DFT results

SevenNet-l3i5 (machine-learned potential) predicts that the strontium zirconium selenide SrZrSe₃ (space group Pnma, no. 62) has an atomic volume of 27 Å³ per atom.
DFT-HSE06 gives intermetallic Mo₃WRu₁₀Cu₂ (space group Imm2, no. 44) an atomic volume of 14 Å³ per atom.